Calculated properties

With GW (G0W0 from r2SCAN), we obtain for MgZn3S2Te2 (Pm) a calculated VBM–CBM gap of 2.03 eV. With r2SCAN, we obtain for VRu4Ge3 (I4/mmm) a magnetic moment per atom of 0.12 μB/atom.